According to r2SCAN, B2 GaCo (Pm-3m) (+1% uniaxial strain along [001]) has a lowest Γ-point phonon frequency excluding acoustic modes (imaginary reported as negative) of 243.3 cm⁻¹.
According to TM, Na2RbH2F (I4/mmm) has a directionally averaged hole effective mass (harmonic mean) of 1.653 m₀.
At the revTPSS level, Mg2NiAu (Fm-3m) (on the lattice of Mg2NiCu) shows a N(E) within ~0.2 eV of EF of 0.396 states/eV per atom, a mean carrier speed at the Fermi energy of 8.522 10⁵ m/s and a maximum site-projected spin moment of 0.000 μB.
When BiRhS (P213) is measured, the density is 9.88 g/cm³ (pyrite-type derivative, 298 K, X-ray density) and a = 6.138 Å (pyrite-type derivative, 298 K). According to r2SCAN, BiRhS (P2_13) has a density ρ of 9.656 g/cc, a mean distance to the closest neighbouring atom of 2.523 angstrom, a lattice parameter a of 6.185 angstrom and an average distance from the Rh site to its 6 nearest neighbors of 2.574 angstrom.